Q: What does rev-vdW-DF2 give for the reaction dmbd* + O* → CH3C(CH)C(CH2)CH3* + OH* on Ru(0001) (dmbd: 2,3-dimethylbutadiene) (remark: not checked against measurements)?
A: The reaction energy for separately adsorbed reactants and products is 0.31 eV.

Q: What does r2SCAN+rVV10//rev-vdW-DF2 give for the reaction HCOOH* → HCO* + OH* on Mo(110) precovered with 7.1 F per nm² (1.12 nm² cell) (remark: not checked against measurements; the layer rearranges into a higher form than its reference, and a lower one may exist)?
A: The reaction energy for separately adsorbed reactants and products is -1.19 eV.